DFT results

compound  symmetry  theory  formation enthalpy [eV atom⁻¹]
Pb3ZnSTeSe2  Amm2  GGA-PBEsol  -0.4
intermetallic NiCuZnAl  F$\bar{4}$3m  GGA-PBEsol  -0.3